Formula; Case; Method; Remark; Si 2p3/2 XPS peak position on a binding-energy scale zeroed at the adsorbate-free surface's vacuum level and calibrated with one measured line [eV]; ΔBE(Si 2p3/2) vs. the substrate peak [eV]
bare (0001) β-Si3N4; "surface Si atom (bonded to 3 N, and to Cl of the adsorbate; 0.3 Å below the adsorbate-free surface's top heavy atom; one of 3 alike) beside intact adsorbed HfCl4, θ = 0.67 nm⁻²"; PBEsol ΔSCF on r²SCAN+rVV10 geometries; "its lab check passed, but had no case like this; the surface is metastable, as it has a lower form; partly dissociated, with a bond stretched by over 18%"; 107.46; 0.74